Formula & Space group & Functional & Result \\
\hline
Ag3HSe2O8 & P-1 & AFQMC on cohesion (with the RPA's size correction) & auxiliary-field QMC cohesive energy E$_{coh}$ 3.33 eV per atom; fraction of the cohesive energy due to electron correlation 60 % \\
Li$_2$Zn$_3$P$_2$H$_2$ & P3m1 & r²SCAN & mass per unit volume 2.93 g/cm³; formation energy ΔE$_{cp}$ relative to the most competing phases 37 meV/atom; Fermi-level density of states 0.05 per eV per atom \\